We ran r2SCAN+rVV10 on tricarbonyl(trimethylenemethane)ruthenium adsorbed on TiN(111), with a full layer of O in the places of the next N, and H on one O in three (0.93 nm² cell) and found that its minimum interatomic distance between C of the adsorbed molecule and H of the substrate surface is 2.28 angstrom and its Q_Bader(adsorbate) is 0.02 e.
When the reaction Ru(tmm)(CO)3 → C7H5O3Ru* + H* (by C-H scission; Ru(tmm)(CO)3 = tricarbonyl(trimethylenemethane)ruthenium) at a full inhibitor layer of trimethoxy(propyl)silane (bound by Si(nPr)(OMe)3 → SiC5H13O2* + CH2O* + ½ H2; 2.0 per nm²) on W(110) (clean surface) (1.48 nm² supercell) is calculated with r2SCAN+rVV10 (remark: an unconfirmed saddle; the inhibitors move aside, over an unknown barrier), the reacting C-H distance at the transition state is 1.58 angstrom, the reacting H-W distance at the transition state is 1.83 angstrom and the reacting C-W distance at the transition state is 2.16 angstrom.
When tin-doped HfO2 in the polar Pca2_1 phase, Sn on 6.25% of cation sites (stress-free, single Hf30Sn2O64 special quasirandom structure, collective polarization reversal through the Pbcm intermediate with oxygen crossing the cation planes) is calculated with r²SCAN (remark: the same calculation in r2SCAN+rVV10 missed its lab check; real films switch at far lower fields), the ideal coercive field from the steepest point of the switching energy profile, forward is 17.8 MV/cm and the intrinsic coercive field from max. dE/dP along the path, backward switching is 17.8 MV/cm.
We ran CCSD(T)//ωB97X-D3(BJ) on gaseous GeCl2I2 (name: dichlorodiiodogermane) (remark: not checked against measurements) and found that its adiabatic IP is 9.60 eV and its AEA is 2.35 eV.
We ran HSE06 on r2SCAN geometries on an O atom (bonded to 1 Ga and 2 Zn; 3.22 Å from the defect) at an O vacancy holding one H (charge -1; as H on metal; the missing O was bonded to 2 Ga and 1 Zn; nearest metals Ga at 1.4 Å, Zn at 1.5 Å, Ga at 2.1 Å, Zn at 3.1 Å and Ga at 3.3 Å) in amorphous Ga-Zn-O with Ga:Zn = 2:1 (remark: such values missed their lab check; a learned potential made the glass; metals trap two of the electrons, and in HSE06 such forms are almost never as stable as charge +1) and found that its ¹⁷O quadrupole coupling constant (C_Q) is 5.45 MHz.
When a C dopant on an O site neighboring an O vacancy in baddeleyite-type hafnium oxide (O site (3 × Hf, 2.04–2.14 Å) + O site (4 × Hf, 2.14–2.25 Å), q = 0) is calculated with r²SCAN (remark: such values missed their lab check), the initial-state ΔE_B(O 1s) w.r.t. perfect crystal (one atom at r = 3.0 Å from defect center, higher-valued of 2 site types at this r) is 0.11 eV, the O 1s binding energy shift relative to defect-free bulk in the initial-state approximation (single atom 3.3 Å from the defect centre) is 0.04 eV, the O 1s binding energy shift relative to defect-free bulk in the initial-state approximation (single atom 3.4 Å from the defect centre) is 0.17 eV, the O 1s binding energy shift relative to defect-free bulk in the initial-state approximation (single atom 4.0 Å from the defect centre) is 0.20 eV, the O 1s binding energy shift relative to defect-free bulk in the initial-state approximation (single atom 4.7 Å from the defect centre) is -0.31 eV and the O 1s binding energy shift relative to defect-free bulk in the initial-state approximation (single atom 5.0 Å from the defect centre) is 0.40 eV.
We ran B2GP-PLYP-D3(BJ)//ωB97X-D3(BJ) on the gas-phase dissociative ionization e⁻ + SnF4(NHMe2) → SnF3(NHMe2) + F⁺ + 2 e⁻ (remark: not checked against measurements) and found that its E_th (thermochemical, 0 K) is 22.15 eV.
We ran PBEsol on HSE06 geometries on an O interstitial in wurtzite aluminum nitride (charge -1, spin 1/2, about Cs symmetry, nucleus: N with 4 Al at 1.84 to 1.96 Å, 2.41 Å from the atom with the most spin) (remark: this charge is never the stable one) and found that its isotropic ¹⁴N hfcc is 21.8 MHz, its ¹⁴N anisotropic hyperfine constant b (A∥ = a + 2b) is 6.15 MHz, its ¹⁴N nuclear quadrupole coupling constant is 0.38 MHz and its N↑ − N↓ in the atom's Voronoi cell is 0.122 electrons.
When S/NiAl(110) with 8.7 S atoms nm⁻² adsorbed on the originally clean surface (0.92 nm² surface cell) is calculated with r2SCAN+rVV10 (remark: a rebuilt layer, which a real surface needn't reach), the number of broken back bonds per cell is 14.
We ran B3LYP-D4/C-PCM on the second transition state in the aqueous cleavage of the Si-O bond of Si(CH3)(OH)2-OSi(OH)3 (a cluster model of a low-k organosilicate) by HF2⁻ (3 further explicit waters, etchant at 1 mol/L, associative path; at this point: H transfer) and found that its Si–O distance to the leaving group is 1.910 angstrom and its imaginary-mode frequency ν_i (magnitude) is 219 1/cm.
When the reaction [C6H5S]* + HfCp(NMe2)3 → NMe2* + [C6H5S]Hf(C5H5)(NMe2)2 (HfCp(NMe2)3 = (cyclopentadienyl)tris(dimethylamido)hafnium) at a full inhibitor layer of benzenethiol (bound by PhSH + NH2* → C6H5S* + NH3; 3.4 per nm²) on amorphous Si3N4, surface groups: 4.3 NH2/nm² + 4.3 NH/nm² (1.16 nm² periodic slab, gas held at 10 Pa) is calculated with transition-state theory on ωB97M-V//r2SCAN+rVV10 (remark: not checked against measurements; from a constrained structure, not a true saddle; its edge-sharing tetrahedra may be unusually reactive; one patch of a glass that a learned potential made; the slab has a lower form; with estimated vibrations), the k_B T² d ln k/dT for the reaction from the adsorbed state at 250 °C is 5.64 eV, the base-10 logarithm of the unimolecular rate constant from the adsorbed state in s⁻¹ at 250 °C is -43.4 and the log10 of the reaction probability per impingement at T = 250 °C is -55.0.
We ran HSE06 + a hydrogenic model with r2SCAN's band mass on an Al interstitial in 3R-indium monoselenide (remark: a lower state may be missing; the guest may have taken a host atom's site; this method missed its lab check) and found that its ε(0/+) − E_v is 1.14 eV and its E_c − ε(0/+) is 0.02 eV.